Computed values

Task: estimate the mBEEF result for a (110)-oriented surface of ordered LaSe₀.₈S₀.₂ (space group I4/mmm) (9.0-Å-thick slab) (remark: doubtful: it includes the strain energy of another functional's geometry).
Answer: surface energy 0.42 J/m2

Q: What does DFT-PBEsol give for a neutral In-on-Al antisite in ordered In₀.₇₅Al₀.₂₅As (space group P3m1) (32-atom simulation cell, with respect to the elemental phases)?
A: The formation energy is 0.33 eV.